| Compound | Symmetry | System | Functional | Remark | Result | experiment |
|---|---|---|---|---|---|---|
| PtAl2 | I4/mmm, No. 139 | - | DFT (r2SCAN) | - | calculated band-gap energy 0.00 eV | PtAl2 (Fm-3m): band gap 0 eV (a metal, no gap) |
| TiSiO4 | P-3m1, No. 164 | - | DFT (r2SCAN) | - | CBM effective mass 1.28 m_e | - |
| MoFeAl | I4mm, No. 107 | - | PET-OMat-S (machine-learned potential) | - | atomic volume 13.3 A^3/atom | - |
| AlTaCo6 | P4/mmm, No. 123 | - | SevenNet-l3i5 (machine-learned potential) | - | lowest zone-centre optic mode frequency (negative when imaginary) 88.56 cm^-1 | - |
| WZ GaAs | - | - | PBEsol+D3(BJ) | - | lowest zone-centre optic mode frequency (negative when imaginary) 52.29 cm^-1 | - |
| KCrS2 | R-3m | - | DFT (LDA) | - | total magnetic moment per atom 0.75 μB per atom | - |
| MgGeO2 | Pm, No. 6 | - | DFT (PBE) | - | CBM effective mass 0.71 m_e | - |
| ScPtSn2 | P4/mmm, No. 123 | same cell size and shape as LuPtSn2 | WC | doubtful | Fermi-surface average of v_F 6.021 10⁵ m/s | - |